{"compound": "InGaZnO₄ in the amorphous phase", "system": "Zn atom (bonded to 4 O; 2.84 Å from the defect) at an O vacancy (charge 0; the missing O was bonded to 1 In, 1 Ga and 2 Zn; nearest metals In at 1.7 Å, Ga at 1.7 Å, Zn at 2.4 Å, Zn at 2.8 Å and In at 3.6 Å)", "method": "LAK on r2SCAN geometries", "remark": "such values missed their lab check; a learned potential made the glass", "⁶⁷Zn quadrupolar coupling constant C_Q [MHz]": 27.6}